Crystal	Space group	System	Functional	Remark	Result
MnAl	P4/mmm	at p = 15 GPa	HSE	doubtful	volume per atom 12.9 Å³/atom
IrPdGeSi	Pmn21	-	HSE	-	E_f -0.67 eV per atom
ScNbS4	P2/c	-	r²SCAN	-	volume per atom 21.3 Å³/atom
Cs2BaCl4	I4/mmm	-	r2SCAN+D4	-	volume per atom 44.0 Å³/atom
MgZn3S2Se2	R3m	+0.5% strain applied along the [0001] axis	DFT-LDA	-	volume per atom 21.0 Å³/atom
Sc3VO4Br4	Fmm2	-	rVV10	-	G_VRH 24.57 GPa; Young's modulus E in the Hill approximation 61.47 GPa; ω_max(Γ) of the simulation cell 631.1 cm^-1; maximum site-projected spin moment 1.592 μB; E_mix (ref. ScOBr and VOBr, both Pmmn) 12.46 meV/atom; polycrystalline Poisson's ratio ν (Hill average) 0.251
BiSbSTeSe	Cm	-	r2SCAN+D3(BJ)	-	electron effective mass m* 0.36 m_0
Mo2GaC	P-6m2	-	r²SCAN	-	N(E) within ~0.2 eV of E_F 0.550 states/eV per atom; avg. Fermi velocity v_F 3.882 10⁵ m/s; Drude plasma energy ħω_p averaged over directions 4.579 eV; in-plane Drude plasma frequency 5.124 eV; intraband plasma energy for polarisation parallel to the c axis 3.224 eV; mean ρ_0 × λ over crystal directions 10.91 10⁻¹⁶ Ω m²
CaBr4	P-1	-	optB88-vdW	-	calculated E_g 1.48 eV
BaIr	P63/mmc	-	GGA-PBEsol	-	N(E) within ~0.2 eV of E_F 0.458 states/eV per atom; avg. Fermi velocity v_F 6.657 10⁵ m/s; Drude plasma energy ħω_p averaged over directions 5.022 eV; in-plane Drude plasma frequency 1.873 eV; intraband plasma energy for polarisation parallel to the c axis 8.285 eV; mean ρ_0 × λ over crystal directions 17.95 10⁻¹⁶ Ω m²
Bi2OSe2	Cmc21	-	PET-OMat-S (machine-learned potential)	-	lowest zone-centre optic mode frequency (negative when imaginary) 34.44 cm^-1; direction-averaged lattice contribution to the thermal conductivity at 300 K 0.733 W/(m·K); mean phonon thermal conductivity κ_ph at 300 K, excluding phonon-isotope scattering 0.734 W/(m·K)
Ga5N3PAs	Imm2	-	revTPSS	-	N(E) within ~0.2 eV of E_F 0.073 states/eV per atom
Mg2SiGePSb3	P1	-	HSE	-	polycrystalline longitudinal sound velocity 4.599 km s⁻¹; transverse sound velocity v_t of the polycrystalline aggregate 2.479 km s⁻¹; Debye temperature from elastic constants 271.3 K
MgTe	P42/mnm	-	r²SCAN	-	lowest zone-centre optic mode frequency (negative when imaginary) 15.15 cm^-1; average electronic part of the relative permittivity 4.745; isotropically averaged refractive index n(λ → ∞) 2.178; extraordinary minus ordinary refractive index -0.002
W2Nb4C5Si	P3m1	-	AM05	doubtful: it includes the strain energy of another functional's geometry	E_f -0.21 eV per atom
ZrSn2S2Se4	P3m1	+1.2% strain applied along the [0001] axis	rVV10	without LO-TO splitting	top zone-centre optical mode 296 cm^-1